First-principles data

At the LDA (VWN) level, Ga4PtRu3 in #166 shows a D(E) averaged from about 0.4 eV below to about 0.4 eV above EF of 0.425 states/eV per atom.